Simulation summary

Crystal, Functional, "d_TS(C-H), breaking bond [Å]", "Imaginary frequency of the transition state (magnitude, rigid slab) [cm^-1]", net atomic Bader charges summed over the adsorbate in the transition state [e], Change in forward activation energy on including zero-point energy [eV]
"loss of one H atom from adsorbed CH2CH to the Ru(10-11) surface, leaving C2H2* and H*", rev-vdW-DF2, 1.52, 756, -0.55, -0.12